First-principles data

At the HSE06 hybrid DFT level, half-Heusler HfRhSb shows an optical dielectric constant of 13.7, a refractive index of 3.71, a birefringence Δn of 0.000, a reflectivity below the band gap of 0.331 and an electronic dipole polarizability of 11.9 Å³ per formula unit.